First-principles data

With HSE06, we obtain for Ca2CrNbO6(010) [P21/c, no. 14] (11.0 Å thin film) (remark: not the ground state) a theoretical band gap of 3.10 eV.
Calculations on Co4Cu(10-11) [R-3m, no. 166] (8.5 Å thin film) with r2SCAN yield a theoretical band gap of 0.00 eV.
With HSE06, we obtain for ordered SrMg0.5Zn0.5Bi2(100) [I-4m2, no. 119] (4.5 Å thin film) a theoretical band gap of 0.87 eV.
With HSEsol, we obtain for the (010) surface of In2GaAlSe6 [C2/c] (8.2 Å film) a theoretical band gap of 1.29 eV.